Computed values

Compound, Symmetry, System, Functional, Density of states N(E) averaged over approximately EF ± 0.4 eV [states/eV per atom]
monoclinic Al5Ni2Ru3, "P2/m, #10", -, TPSS, 0.294
orthorhombic PtMoHf2Si2, "Pmc21, #26", "point defect Sn_Si (site 1 of 2), 1 in 8", PBEsol, 0.591
cubic GaCuPdIr, "F-43m, #216", "point defect Li_Ga, 1 in 8", PBEsol, 0.573
tetragonal GaFeZr4, "P4/mcc, #124", -, HISS, 0.745